DFT results

1T-manganese ditelluride in P-3m1, trigonal was studied in HSE06 hybrid DFT, where its net spin moment equals 1.06 μB/atom.
Within r2SCAN meta-GGA, SbCr2AlO6 in R3, rhombohedral is found to have a net spin moment of 0.60 μB/atom.
intermetallic EuCa6 in R-3, rhombohedral (biaxially strained by +1.2% in the (0001) plane) was studied in r2SCAN meta-GGA, where its net spin moment equals 1.13 μB/atom.
mercury chromite (HgCr2O4) in I41/amd, tetragonal (biaxially strained by -3% in the (100) plane, cell otherwise fixed) was studied in HISS, where its net spin moment equals 0.00 μB/atom.
Within DFT (PBEsol), Co4Ga3Ge (cobalt gallium germanide) in R3, rhombohedral is found to have a net spin moment of 0.24 μB/atom.
Within r²SCAN+SOC, IrCoAl2 in P4/mmm (+1% biaxial strain in the (001) plane) is found to have a net spin moment of 0.10 μB/atom.
CrFeIr2 in Pmmm (+1% biaxial strain in the (001) plane) was studied in r2SCAN meta-GGA, where its net spin moment equals 1.47 μB/atom.
intermetallic ReRh5Ni2 in I4/mmm, tetragonal was studied in r2SCAN meta-GGA, where its net spin moment equals 0.23 μB/atom.
Within DFT (PBEsol), AgTmSe2 in R-3m is found to have a net spin moment of 0.44 μB/atom.
Co6PtGe4 (cobalt platinum germanide) in P3m1, trigonal was studied in HSE06 hybrid DFT (remark: doubtful: this method may have relaxed the cell to another structure than the given one), where its net spin moment equals 0.83 μB/atom.
Within MVS, intermetallic Sc6CrIr5 in Immm, orthorhombic is found to have a net spin moment of 0.27 μB/atom.
intermetallic NbMoRuCo in F-43m, cubic was studied in WC, where its net spin moment equals 0.28 μB/atom.